Simulation summary

According to r²SCAN+rVV10, Al5BN6 in P-62m (remark: doubtful: the cell and its end members may not have kept one structure) has an energy of mixing from BN and AlN in the P-6m2 structure of 135.3 meV/atom.